| compound | space group | case | method | result |
|---|---|---|---|---|
| AuAcAsH | P3m1 | Mg dopant on an Au site, 1 in 8 | HSE06 | theoretical HOMO-LUMO gap 0.000 eV |
| barium nickelate | P6<sub>3</sub>mc | P dopant on a Ni site, 16.7% P | HSE06 | theoretical HOMO-LUMO gap 1.129 eV; total spin moment per cell 1 Bohr magnetons |
| Mo<sub>2</sub>TlO<sub>2</sub>Cl<sub>7</sub> | P-1 | - | DD-RSH-CAM | theoretical HOMO-LUMO gap 4.049 eV |
| In3GaN4 | P-4m2 | neutral In vacancy (site 1 of 2), 32-atom cell | GAM | theoretical HOMO-LUMO gap 0.046 eV |
| Sn<sub>3</sub>Br<sub>2</sub>I<sub>4</sub> | P-3m1 | Se dopant on a Br site, 12.5% Se | DD-r2SCANH | theoretical HOMO-LUMO gap 0.000 eV |
| VHfF<sub>6</sub> | Fm-3m | - | QSGW | theoretical HOMO-LUMO gap 7.034 eV |
| MgCu2SiSe4 | Pmn21 | Sn substituting for Se (site 1 of 3), 12.5% Sn | HSE06 | theoretical HOMO-LUMO gap 0.146 eV |
| Sn<sub>3</sub>Ge<sub>4</sub>Si<sub>5</sub> | Pm | neutral Ge-on-Si antisite defect (site 3 of 5), 24-atom cell | LDA | theoretical HOMO-LUMO gap 0.041 eV |
| chalcopyrite silver indium telluride | - | Se dopant on a Te site, 1 in 16 | PBEsol | theoretical HOMO-LUMO gap 0.038 eV |
| wadsleyite-type zinc silicate | - | As dopant on a Si site, 1 in 4 | DD-RSH-CAM | theoretical HOMO-LUMO gap 2.350 eV; total spin moment per cell 1 Bohr magnetons; largest single-site spin moment (m<sub>max</sub>) 0.247 Bohr magnetons |
| H<sub>6</sub>Cu<sub>3</sub>ZnO<sub>6</sub>Cl<sub>2</sub> | P-3m1 | Ag dopant on a Cu site, 1 in 6 | BEEF-vdW | theoretical HOMO-LUMO gap 0.045 eV |
| ordered In<sub>0.8</sub>Ga<sub>0.2</sub>P<sub>0.4</sub>As<sub>0.6</sub> | P1 | neutral P vacancy (next to 1 Ga and 3 In), 30-atom cell | r2SCAN+D4 | theoretical HOMO-LUMO gap 0.000 eV |